* VTaGe₄ (Pmc2₁): r2SCAN lattice constant a 3.452 Å, lattice constant b 8.730 Å, lattice constant c 6.381 Å, density 9.023 g/cm³, mean distance to the nearest neighbour 2.590 Å, shortest distance from Ta to its first shell of neighbours 2.675 Å